Simulation summary

α-quartz SiO2(0001) with 9.7 geminal silanols per nm², etch step (*O)SiF3 + MeOH(g) → *OH + SiF3(OCH3)(g) (MeOH breaking the last Si-O back bond; once the site has reacted with 1 HF), 1.44 nm² cell / RPBE//r²SCAN+rVV10 (remark: not checked against measurements; a better way to the gas may need less) / E_des of the gaseous product: -0.67 eV